Calculated properties

- BaMgAu (space group P-62m, no. 189): r²SCAN average DOS within approximately ±0.4 eV of the Fermi level 0.655 states/eV per atom